First-principles data

[RPBE ΔSCF on r2SCAN+rVV10 geometries] Ir(111), with a quarter layer of O in fcc hollows (2×2), surface Ir atom (bonded to 9 Ir, and to Cl of the adsorbate; 1.2 Å below the adsorbate-free surface's top heavy atom) beside intact adsorbed SiMeCl3, coverage 0.98 per nm² (remark: its lab check passed, but had no case like this; at best metastable, as a reacted form is lower): Ir 4f7/2 binding energy (referenced to the Fermi level, calibrated to one measured line) = 60.26 eV, Ir 4f7/2 binding energy shift relative to the substrate peak = -0.54 eV